DFT results

According to r2SCAN+rVV10, AgCrTe2 (R3m, No. 160) has a total magnetic moment per atom of 0.00 Bohr magnetons per atom. At the r2SCAN+rVV10 level, CaTiFe3P3 (P4/nmm, No. 129) (ISPIN = 1) shows a formation energy from the elements of -0.75 eV/atom. According to PBE, Bi2WBr2 (I4/mmm, No. 139) has an atomic volume of 39.0 Å³ per atom. According to r2SCAN, LuCu2O4 (I41/a) has an atomic volume of 10.5 Å³ per atom.